Simulation summary

Formula, Space group, Method, Maximum local moment m_max [μB], J_s [T], Absolute spin polarisation at the Fermi level [%], Energy of the lowest non-ferromagnetic order relative to the ferromagnetic state [meV per magnetic atom]
ThCrB4 (thorium chromium boride), Pbam, r²SCAN, 1.46, 0.00, 0.00, -10